Calculated properties

With r2SCAN+rVV10, we obtain for the (210) surface of pyrite-type magnesium ditelluride (Pa-3) a γ_surf of 0.54 J m-2.
With r²SCAN, we obtain for the (101) surface of Hg2Ge2As3P (C2) a γ_surf of 0.52 J m-2.
Calculations on the (60-1) surface of AsBrTe (C2/m) with r2SCAN+rVV10 yield a γ_surf of 0.29 J m-2.
Calculations on the (210) surface of Mg6SiO8 (Fm-3m) with r²SCAN yield a γ_surf of 1.70 J m-2.
Calculations on the (20-23) surface of AuGeSc (P63mc) with DFT-LDA yield a γ_surf of 1.55 J m-2.
With r²SCAN, we obtain for the (102) surface of Ag2GaBSe4 (I-4) a γ_surf of 0.33 J m-2.
Calculations on the (310) surface of NaAg4F5 (I4/m) with r2SCAN+rVV10 yield a γ_surf of 0.57 J m-2.
With r²SCAN, we obtain for the (310) surface of O2Sb2Sr5 (Ima2) a γ_surf of 0.70 J m-2.
With r²SCAN, we obtain for the (112) surface of YMn2GeC (Cmcm) a γ_surf of 1.36 J m-2.
Calculations on the (001) surface of YMn2Ge2 (I4/mmm) with r²SCAN yield a γ_surf of 1.22 J m-2.
With r²SCAN, we obtain for the (130) surface of C2SiTi4 (Cmcm) a γ_surf of 1.96 J m-2.
With r²SCAN, we obtain for the (001) surface of BiGaO3 (Pcca) a γ_surf of 0.66 J m-2.